First-principles data

Task: estimate the HSE06 hybrid DFT result for an O vacancy with added Se near the interface of amorphous SiO2 on amorphous InGaZnO4 (1.3 Å into the amorphous InGaZnO4 from interface 1) (remark: one site in one model; this method missed its lab check).
Answer: isotropic Se-77 hyperfine coupling constant of the atom with the largest spin density, charge state +1 85.3 MHz